compound, space group, method, calculated Eg [eV]
RbThSbSe, R3m, HSE06, 1.4
MgPdBr6, Fdd2, HSE06, 1.8